DFT results

We ran LAK ΔSCF on r2SCAN geometries on the O atom (of those within 4 Å) whose 1s level changes most at an O vacancy (charge 0) in amorphous InGaZnO4 (cooled at 270 K/ps) (remark: not checked against measurements; a learned potential made the glass; some sites may ionize in a larger cell; some sites aren't minima in HSE06; some sites include a lasting rearrangement of the glass) and found that its ΔEB(O 1s) relative to the O average in the defect-free film (mean of 32 sites) is -0.08 eV, its lowest of 32 site-resolved oxygen 1s binding-energy shifts, with the oxygen mean in the defect-free film taken as zero is -1.04 eV, its O 1s binding energy minus its mean over O atoms in the defect-free film, highest of 32 sites is 0.71 eV, its 1σ spread of the O 1s core-level binding-energy shift over 32 sites is 0.46 eV, its O 1s core-level shift (CLS) from the mean O 1s binding energy of the defect-free film, averaged over the 3 sites with 2 Ga and 1 Zn nearest neighbours is 0.18 eV and its average O 1s chemical shift for oxygen bonded to 2 In, 1 Ga and 1 Zn (3 sites, relative to the mean oxygen binding energy in the defect-free film) is -0.16 eV.

When F on O's site in MgO (Fm-3m) (charge +1, atom: O with 6 Mg at 2.08 to 2.14 Å, 2.9 Å from the defect) is calculated with HSE06 ΔSCF on r2SCAN geometries (remark: such values missed their lab check), the change in oxygen 1s binding energy from its perfect-crystal value is 0.48 eV.

When an O atom (bonded to 1 Si at 1.66 Å and 1 Hf at 1.99 Å with an angle of 130°; 2.7 Å from the defect's centre; 2.6 Å into the amorphous SiO2 from the SiO2/HfO2 interface nearest the channel's lower face) at an O vacancy (charge 0; 2.2 Å into the amorphous SiO2 from the Si/SiO2 interface at the channel's lower face) in a stack of HfO₂/SiO₂/(001) Si heterostructure is calculated with HSE06 ΔSCF (remark: atoms' shifts narrowly missed their lab check; one small model of the interface), the change in the same atom's O 1s binding energy on introducing the defect is -0.26 eV.

When an O atom (neighbours Ga at 1.86 Å (which has 4 O), Ga at 1.96 Å (5 O), In at 2.24 Å (6 O), Ga at 2.33 Å (5 O)) in amorphous multicomponent oxide with In, Ga and Zn cations in a mole ratio of 2:1:3 (non-defective cell, melt-quench realization 1) is calculated with r2SCAN ΔSCF (remark: not checked against measurements; a learned potential made the glass), the O 1s XPS binding energy shift vs. the mean over O atoms in the defect-free film is 0.46 eV.

We ran RPBE ΔSCF on r2SCAN+rVV10 geometries on an O atom (in C4MoO4; bonded to C; O-C 1.14 Å; one of 2 alike) of reacted Mo(CO)6 (split into C4MoO4 (on Rh) and 2 × CO (on Rh)) on clean Rh(111) surface (coverage 1.01 × 10¹⁴ cm⁻²) (remark: not checked against measurements; other products may be lower; a charge-transfer final state, so the main line may lie higher) and found that its chemical shift ΔEb of the O 1s photoelectron line against C-bonded O in Mo hexacarbonyl vapour, on adding the substrate's work function before adsorption is -3.05 eV.

We ran HSE06 ΔSCF on r2SCAN geometries on an O atom (neighbours Ga at 1.85 Å (which has 4 O), Zn at 2.02 Å (4 O), Zn at 2.03 Å (4 O), Zn at 2.20 Å (4 O); 2.89 Å from the defect) at an O vacancy (charge 0; the missing O was bonded to 2 Ga and 1 Zn; nearest metals Ga at 1.5 Å, Ga at 1.6 Å, Zn at 2.0 Å, Zn at 2.7 Å and Zn at 3.6 Å) in amorphous Ga-Zn mixed oxide with a molar Ga-to-Zn ratio of 1:2 (remark: not checked against measurements; a learned potential made the glass) and found that its O 1s XPS binding energy shift vs. the mean over O atoms in the defect-free film is 0.12 eV.

When an O atom (bonded to O and Al of the surface) of adsorbed atomic O on clean surface of Al₂O₃ in the amorphous phase (coverage 0.90 × 10¹⁴ cm⁻²) is calculated with PBEsol ΔSCF on r2SCAN+rVV10 geometries (remark: not checked against measurements; one small patch, and a learned potential made the glass; less sure, as electrons probably drifted into a level that the hole pulls down), the O 1s binding energy shift relative to O bonded to 2 H in gas-phase H₂O is -2.59 eV.

We ran PBEsol ΔSCF on HSE06 geometries on an O atom (bonded to 2 Si at 1.64 to 1.65 Å with an angle of 152°; 1.5 Å from the defect's centre; 1.0 Å into the amorphous SiO2 from the interface) at a Ge vacancy (charge 0; 0.5 Å into the Si0.75Ge0.25 from the interface) in a stack of SiO₂-capped Si₀.₇₅Ge₀.₂₅(001) pseudomorphically strained to silicon (remark: atoms' shifts narrowly missed their lab check; one small model of the interface; the alloy is an ordered stand-in; atoms move off their sites) and found that its O 1s core-electron binding energy shift (ΔCEBE), zeroed at the interior average of the amorphous SiO₂ film without the defect is -0.59 eV, its initial-state (IS) core-level shift ΔEIS of O 1s, with the mean binding energy inside the defect-free amorphous SiO₂ taken as zero is 0.28 eV and its core-hole relaxation contribution to the O 1s chemical shift vs. the defect-free a-SiO₂ interior average is -0.87 eV.

When an O atom (neighbours Ga at 1.84 Å (which has 4 O), Ga at 2.01 Å (5 O), In at 2.08 Å (6 O); 2.77 Å from the defect) at an O vacancy (charge +2; the missing O was bonded to 2 In and 1 Ga; nearest metals In at 2.1 Å, In at 2.4 Å, Ga at 2.6 Å, Ga at 3.6 Å and In at 3.7 Å) in amorphous In-Ga mixed oxide with a molar In-to-Ga ratio of 1:1 is calculated with HSE06 ΔSCF on r2SCAN geometries (remark: not checked against measurements; a learned potential made the glass; includes a lasting rearrangement of the glass; without the cell's charged background, about 0.2 eV higher per unit of positive charge), the O 1s XPS binding energy shift vs. the mean over O atoms in the defect-free film is -0.64 eV.

When a surface O atom (bonded to 3 La, and to Hf of the adsorbate; 0.9 Å below the adsorbate-free surface's top heavy atom) beside the adsorbed product of the step O-H* + HfCl4 → O-HfCl3* + HCl on hydroxylated (0001) surface of hexagonal La₂O₃ with 10.0 OH groups per nm² (coverage 0.83 × 10¹⁴ cm⁻²) is calculated with PBEsol ΔSCF on r2SCAN+rVV10 geometries (remark: its lab check passed, but had no case like this; one of several forms of this termination; the surface is metastable, as it has a lower form; the substrate's O line converged slowly; the product may have lower forms; a little less sure, as it converged slowly), the ΔBE(O 1s) vs. the substrate peak is 0.92 eV.

When an O atom (neighbours In at 2.09 Å (which has 6 O), In at 2.09 Å (5 O), In at 2.23 Å (5 O); 3.59 Å from the defect) at an O vacancy (charge +2; the missing O was bonded to 3 In; nearest metals In at 2.5 Å, In at 2.9 Å, In at 3.2 Å, In at 3.6 Å and In at 3.8 Å) in In₂O₃ in the amorphous phase is calculated with HSE06 ΔSCF on r2SCAN geometries (remark: not checked against measurements; a learned potential made the glass; includes a lasting rearrangement of the glass; without the cell's charged background, about 0.2 eV higher per unit of positive charge), the O 1s XPS binding energy shift vs. the mean over O atoms in the defect-free film is -0.34 eV.

We ran PBEsol ΔSCF on r2SCAN+rVV10 geometries on an O atom (in C5H7HfO2; bonded to H and Hf; accepting an H bond from O, donating an H bond to O; one of 2 alike) of the adsorbed product of the step O-Hf(C5H5)(NMe2)(OH)* + H2O → O-Hf(C5H5)(OH)2* + HNMe2 (earlier: HfCp(NMe2)3 binds at O-H and loses NMe2 as HNMe2, then H2O replaces the grafted group's NMe2 with OH, releasing HNMe2) on α-cristobalite SiO2(101) with 4.9 single silanols per nm² (coverage 0.61 per nm²) (remark: not checked against measurements; the product may have lower forms) and found that its O 1s binding energy shift relative to O bonded to 2 H in gas-phase H₂O is -2.52 eV.

When an O atom (neighbours Zn at 1.95 Å (which has 4 O), Zn at 2.04 Å (5 O), Zn at 2.05 Å (4 O), Zn at 2.11 Å (4 O); 1.92 Å from the defect) at an O vacancy (charge +2; the missing O was bonded to 4 Zn; nearest metals Zn at 1.9 Å, Zn at 2.0 Å, Zn at 2.1 Å, Zn at 2.5 Å and Zn at 2.9 Å) in amorphous In-Zn mixed oxide with a molar In-to-Zn ratio of 1:5 is calculated with HSE06 ΔSCF on r2SCAN geometries (remark: not checked against measurements; a learned potential made the glass; without the cell's charged background, about 0.2 eV higher per unit of positive charge), the O 1s XPS binding energy shift vs. the mean over O atoms in the defect-free film is 0.74 eV.

We ran r2SCAN ΔSCF on a germanium atom occupying an yttrium lattice site (Ge(Y)) in cubic yttrium oxide (Ia3̄) (charge +1, on the Y site with 6 O at 2.25 to 2.33 Å, atom: O with 1 Ge at 1.82 Å and 3 Y at 2.50 to 2.55 Å, 1.8 Å from the defect) (remark: such values missed their lab check) and found that its change in oxygen 1s binding energy from its perfect-crystal value is 1.22 eV, its initial-state contribution to the O 1s core-level shift relative to the perfect crystal is 1.26 eV and its final-state contribution to the O 1s core-level shift relative to the perfect crystal is -0.04 eV.

We ran PBEsol ΔSCF on r2SCAN+rVV10 geometries on an O atom (in C5MoO5; bonded to C; 3.6 Å above the adsorbate-free surface's top heavy atom; one of 2 alike) of reacted Mo(CO)6 (split into C5MoO5 (on Mo and O) and CO (on Mo)) on Mo(110)-(2×1)-O (θ = 1/2, 3-fold hollow sites) (coverage 0.89 × 10¹⁴ cm⁻²) (remark: not checked against measurements; other products may be lower) and found that its chemical shift ΔEb of the O 1s photoelectron line against C-bonded O in Mo hexacarbonyl vapour, on adding the substrate's work function before adsorption is -1.92 eV.

We ran HSE06 ΔSCF on r2SCAN geometries on an O atom (neighbours In at 2.10 Å (which has 5 O), In at 2.20 Å (6 O), In at 2.24 Å (6 O), In at 2.25 Å (6 O); 2.66 Å from the defect) at interstitial H (charge -1; as H on metal; nearest metals Zn at 1.7 Å, In at 2.3 Å, In at 2.4 Å, In at 2.5 Å and In at 3.0 Å) in amorphous multicomponent oxide with In, Ga and Zn cations in a mole ratio of 4:1:1 (remark: not checked against measurements; a learned potential made the glass; usually not the lowest form at this charge; includes a lasting rearrangement of the glass; without the cell's charged background, about 0.2 eV higher per unit of positive charge) and found that its O 1s XPS binding energy shift vs. the mean over O atoms in the defect-free film is 0.19 eV.

We ran r2SCAN ΔSCF on an O atom (of a hydroxyl; neighbours Zn at 2.02 Å (which has 4 O), Zn at 2.14 Å (3 O), In at 2.16 Å (5 O); H at 0.984 Å; 0.98 Å from the defect) at interstitial H (charge -1; as a hydroxyl; nearest metals Ga at 2.5 Å, Zn at 2.6 Å, Zn at 2.6 Å, In at 2.6 Å and Zn at 2.7 Å) in amorphous In-Ga-Zn oxide (In:Ga:Zn = 1:1:4) (remark: a learned potential made the glass; it may ionize in a larger cell; metals trap two of the electrons, and in HSE06 such forms are almost never as stable as charge +1; without the cell's charged background, about 0.2 eV higher per unit of positive charge) and found that its O 1s XPS binding energy shift vs. the mean over O atoms in the defect-free film is 1.19 eV.

When an O atom (of a hydroxyl; neighbours Zn at 2.02 Å (which has 4 O), In at 2.30 Å (5 O), In at 2.55 Å (6 O); H at 0.975 Å; 0.97 Å from the defect) at interstitial H (charge -1; as a hydroxyl; nearest metals Zn at 2.6 Å, In at 2.6 Å, Zn at 3.0 Å, In at 3.0 Å and In at 3.2 Å) in amorphous multicomponent oxide with In, Ga and Zn cations in a mole ratio of 5:1:3 is calculated with r2SCAN ΔSCF (remark: a learned potential made the glass; it may ionize in a larger cell; metals trap two of the electrons, and in HSE06 such forms are almost never as stable as charge +1; includes a lasting rearrangement of the glass; without the cell's charged background, about 0.2 eV higher per unit of positive charge), the O 1s XPS binding energy shift vs. the mean over O atoms in the defect-free film is 0.66 eV.

When an O atom (bonded to O, and to 2 Ir of the surface) of intact adsorbed O3 on Ir(111) with a quarter monolayer of O adsorbed at fcc hollows in a (2×2) pattern (coverage 0.98 × 10¹⁴ cm⁻²) is calculated with PBEsol ΔSCF on r2SCAN+rVV10 geometries (remark: not checked against measurements; at best metastable, as a reacted form is lower), the O 1s core-level shift (CLS) in binding energy from O bonded to O in the free O₃ molecule, after addition of the adsorbate-free work function is -4.10 eV.

When the hydrogen–fluorine complex (Hᵢ–F(O)) in zircon-type hafnium silicate (charge 0, atom: O with 1 Si at 1.65 Å and 2 Hf at 2.09 to 2.15 Å, 2.2 Å from the defect) is calculated with PBEsol ΔSCF on r2SCAN geometries (remark: such values missed their lab check), the change in oxygen 1s binding energy from its perfect-crystal value is -0.48 eV.

When a titanium atom occupying a silicon lattice site (Ti(Si)) in sinoite (disilicon dinitride oxide) (charge 0, atom: O with 1 Si at 1.62 Å and 1 Ti at 1.80 Å, 1.8 Å from the defect) is calculated with PBEsol ΔSCF on r2SCAN geometries (remark: such values missed their lab check), the change in oxygen 1s binding energy from its perfect-crystal value is -0.84 eV.

When a scandium atom occupying a hafnium lattice site (Sc(Hf)) in ordered Hf₀.₅Zr₀.₅O₂ (Pc) (polar orthorhombic phase, Hf and Zr in alternate (001) planes, charge -1, atom: O with 2 Zr at 2.10 to 2.24 Å, 1 Hf at 2.19 Å and 1 Sc at 2.19 Å, 2.2 Å from the defect) is calculated with PBEsol ΔSCF on r2SCAN geometries (remark: such values missed their lab check), the O 1s XPS chemical shift vs. the equivalent site in the defect-free crystal is -0.41 eV and the O 1s core-level binding energy shift relative to the average over O sites in the perfect crystal is -0.18 eV.

We ran HSE06 ΔSCF on r2SCAN geometries on an O atom (neighbours Ga at 1.82 Å (which has 4 O), Zn at 2.01 Å (4 O), In at 2.08 Å (4 O); 2.77 Å from the defect) at an O vacancy (charge +2; the missing O was bonded to 1 Ga and 3 Zn; nearest metals Ga at 2.1 Å, Zn at 2.2 Å, Zn at 2.3 Å, Zn at 2.7 Å and Zn at 3.2 Å) in amorphous multicomponent oxide with In, Ga and Zn cations in a mole ratio of 2:1:2 (remark: not checked against measurements; a learned potential made the glass; includes a lasting rearrangement of the glass; without the cell's charged background, about 0.2 eV higher per unit of positive charge) and found that its O 1s XPS binding energy shift vs. the mean over O atoms in the defect-free film is 0.60 eV.

When an O atom (bonded to C, and to Hf of the surface; accepting an H bond from O) of intact adsorbed acetylacetone (enol) on bare, unpassivated (001) surface of the monoclinic polymorph of HfO₂ (coverage 0.95 × 10¹⁴ cm⁻²) is calculated with HSE06 ΔSCF on r2SCAN+rVV10 geometries (remark: not checked against measurements; the surface is metastable, as it has a lower form; at best metastable, as a reacted form is lower; a bond of the surface opens), the core-level shift (CLS) of O 1s with respect to O bound to C in the free acetylacetone molecule is 0.18 eV.